Ru (P63/mmc), ordered alloy with Al on 1 of 16 Ru sites, neutral Ru15Al cell of symmetry P-6m2
functional: DFT (r2SCAN)
average lattice constant a (per host unit cell): 2.705 Å
average lattice parameter c referred to the host unit cell: 4.270 Å

germanium (Fd-3m), ordered alloy with Ga substituting for 1 of 16 Ge atoms, R3m Ge15Ga simulation cell, zero net charge
functional: DFT-PBEsol
average lattice constant a (per host unit cell): 5.675 Å